First-principles data

compound & symmetry & case & method & calculated bandgap energy [eV] & measured \\
\hline
1T-hafnium disulfide & - & -3.6% biaxial strain in the (0001) plane & GW (G0W0@PBE) & 1.34 & HfS2 (P-3m1): band gap 1.96 eV (n-type) \\
tetragonal WO$_{2}$ (tungsten dioxide) & P4$_{2}$/mnm, tetragonal & on the lattice of SnO2 & SCAN & 0.00 & - \\
monoclinic W$_{3}$MoS$_{3}$Se$_{5}$ & Cm, monoclinic & +1.6% biaxial strain in the (100) plane & HSE06@PBE & 1.12 & - \\
SiO2 & P1 & - & PBE0@PBE & 8.31 & SiO2 (phase not stated): band gap 9.0 eV (300 K) \\
SrCaFeNbO6 & F-43m & at 5 GPa & DFT (PBE) & 0.00 & - \\
rhombohedral Zn$_{2}$InAl$_{3}$O$_{8}$ & R$\bar{3}$m, rhombohedral & - & mBJ & 4.74 & - \\
tetragonal RhPtPb$_{4}$ & I422, tetragonal & +2.25% shear strain between [001] and [110] & DFT (r2SCAN) & 0.00 & - \\
cubic perovskite CsHgF3 & Pm-3m & - & GW (G0W0@PBEsol) & 2.51 & - \\
orthorhombic Li$_{4}$PbSiP$_{4}$ & Amm2, orthorhombic & - & DFT (PBEsol) & 0.00 & - \\
TiSiO4 & Cmmm & +0.75% biaxial strain in the (001) plane & vdW-DF-cx & 1.06 & - \\
VS2 & P-3m1 & +2.4% biaxial strain in the (0001) plane & PBE+D3(BJ) & 0.00 & - \\
triclinic Si$_{11}$GeN$_{16}$ & P1, triclinic & +2% uniaxial strain along [001] & HSE06@PBE & 5.79 & - \\
Cs2SnI6 & Fm-3m & +1% biaxial strain in the (110) plane & HSE06@PBE & 0.98 & - \\
PbAl2ZrO6 & R32 & - & HSE06@PBE & 3.60 & - \\
tetragonal AgTlI$_{2}$ & P4/mmm, tetragonal & - & HSE06@PBE & 1.40 & - \\
monoclinic HfWZr$_{2}$Si$_{4}$ & Pm, monoclinic & -2% uniaxial strain along [010] & DFT (PBE) & 0.00 & - \\